DFT results

β-ZrF4(-111), ligand transfer F* + Ga(CH3)3 → CH3* + GaF(CH3)2, which hands CH3 to a top Zr atom (originally bonded to 6 F), 1.80 nm² cell | r²SCAN+rVV10 | length of the C–Zr bond formed in the reaction, in the product geometry 2.18 Å